Computed values

a-InGaZnO4 obtained at a quenching rate of 270 K ps⁻¹, O atom (bonded to 2 In and 1 Ga; 2.31 Å from the defect) at interstitial H (charge -1; as a hydroxyl; nearest metals Ga at 2.3 Å, Ga at 2.8 Å, In at 3.3 Å, In at 3.3 Å and In at 3.6 Å) by HSE06 on r2SCAN geometries (remark: such values missed their lab check; a learned potential made the glass; metals trap two of the electrons, and in HSE06 such forms are almost never as stable as charge +1; the sign means little, as η is near 1) => ¹⁷O QCC (C_Q) 4.55 MHz